* gallium(III) arsenide [Cmcm]: LDA calculated Eg 0.00 eV [observed: GaAs (cubic, F-43m): band gap = 1.35 eV]
* LaMnSbO6 [P312]: HSE largest atomic spin magnetic moment 2.766 μB